Simulation summary

With DFT-PBEsol, we obtain for rhombohedral CaPd2Sn (R-3m) an enthalpy of formation of -0.71 eV per atom.
Calculations on SrMg2Si2O7 (Imm2) with DFT-r2SCAN yield an enthalpy of formation of -2.97 eV per atom.